Calculated properties

Task: estimate the r2SCAN+U result for Cu3B7O12 [F-43c].
Answer: magnetic moment per atom 0.00 μB per atom

Q: What does DFT (PBEsol) give for monoclinic SnFe8Se18 [C2/c]?
A: The magnetic moment per atom is 0.00 μB per atom.

Task: estimate the DFT (r2SCAN) result for orthorhombic Co2FeB3 [Pnma] (remark: the magnetic order is undecided).
Answer: magnetic moment per atom 0.20 μB per atom

Q: What does r2SCAN+rVV10 give for cubic BiLa3N [Pm-3m]?
A: The magnetic moment per atom is 0.00 μB per atom.

Q: What does DFT (r2SCAN) give for cubic Na6Zn3As4O16 [I-43d]?
A: The magnetic moment per atom is 0.00 μB per atom.

Task: estimate the DFT (r2SCAN) result for tetragonal BiPt5Y10 [I422].
Answer: magnetic moment per atom 0.00 μB per atom

Q: What does DFT (LDA) give for cubic Al7Pd16Nb6 [Fm-3m]?
A: The magnetic moment per atom is 0.00 μB per atom.

Task: estimate the DFT (r2SCAN) result for monoclinic Hf5NaS8 [P2/m].
Answer: magnetic moment per atom 0.00 μB per atom

Task: estimate the DFT (r2SCAN) result for orthorhombic Mo2ThO8 [P212121].
Answer: magnetic moment per atom 0.00 μB per atom

Q: What does DFT (r2SCAN) give for hexagonal Ta2ScCsS6 [P63/mcm]?
A: The magnetic moment per atom is 0.00 μB per atom.

Task: estimate the r2SCAN+rVV10 result for cubic PdSr [Fm-3m].
Answer: magnetic moment per atom 0.00 μB per atom

Q: What does DFT (r2SCAN) give for cubic Sn3Al2Ga8Mg3P16 [P23]?
A: The magnetic moment per atom is 0.00 μB per atom.